DFT results

Ca3Rh2Ga3 (Pnma) by r2SCAN -> mean atomic volume 21.7 Å³/atom
YZrFe8B2 (P6/mmm) by r2SCAN -> net magnetic moment μ 1.36 μB/atom
LiBa4Sb3O12 (Im-3m), 121Sb Mössbauer spectrum by r2SCAN -> Sb isomer shift δ (vs. InSb) 7.10 mm/s, electric quadrupole interaction parameter eQV_zz for antimony 13.31 mm/s, electric field gradient V_zz at Sb -30.4 ×10²¹ V/m², Sb quadrupolar asymmetry parameter η_Q 0.00
RaSO4 (Pnma) by r2SCAN -> computed smallest direct gap including spin–orbit coupling (SOC) 6.58 eV
Sr-Ca-Au-Ga compound Sr2CaAu4Ga3 (P-4m2) by r2SCAN -> computed bandgap energy 0.00 eV
La-Au-Ga compound La2Au3Ga2 (Cmcm) by r2SCAN -> C_abs/V of a small sphere in water (400–700 nm) 19 μm²/μm³, C_abs/V of a small sphere in water (700–1350 nm) 5.8 μm²/μm³
GaSbO4 (P21/c) by r2SCAN -> electron effective mass m* 0.27 m₀
AgTeO4 (C2/c) by HSE06 -> computed E_g (direct) 1.77 eV, computed band-gap energy (incl. SOC) 1.74 eV
La-Mg-Al compound LaMg2Al2 (I4/mmm) by r2SCAN -> shear modulus of elasticity 40.3 GPa, Young's modulus of elasticity 97.1 GPa, lateral contraction ratio ν 0.20, mass per unit volume 3.31 g/cm^3, hydrostatic bulk modulus 54.6 GPa, universal anisotropic index 0.30
Y2MgPt3Ge4 (yttrium magnesium platinum germanide) (P-4m2) by r2SCAN -> C11 161 GPa, C12 82.1 GPa, C13 118 GPa, C33 175 GPa, C44 48.5 GPa, C66 49.3 GPa
VMoCr2 (Fm-3m) by r2SCAN -> V 3d contribution to N(E_F) in states per eV per V atom 0.36, Mo 4d contribution to N(E_F) in states per eV per Mo atom 0.30, Cr 3d contribution to N(E_F) in states per eV per Cr atom 0.35
Ba-Zn-In compound Ba6ZnIn5 (Cmmm) by r2SCAN -> mean atomic volume 38.1 Å³/atom
Ca-Ta-Ru compound CaTa2Ru3 (P4/mmm) by r2SCAN -> ω_p 2.14 eV, root-mean-square Fermi velocity 3.41 ×10⁵ m/s, ρλ 41.1 ×10⁻¹⁶ Ω m², min. plasma freq. 2.12 eV, Drude plasma energy (maximum over directions) 2.17 eV, ρλ product along the best axis 40.4 ×10⁻¹⁶ Ω m²
LiFeCr4O8 (F-43m) by r2SCAN+U -> first-neighbor distance r(Fe–O) 1.91 Å, first-neighbor distance r(Cr–O) 1.95 Å, first-neighbor distance r(Li–O) 1.97 Å
BaScAu2Sb2 (P-3m1) by r2SCAN+rVV10 -> real part of the dielectric function at 633 nm 4.6, imaginary part of the dielectric constant at a wavelength of 633 nm 19
CaCoP (calcium cobalt phosphide) (P2_13) by r2SCAN -> interband ε_2 at 3 eV 5.3, interband ε_2 at 5 eV 6.0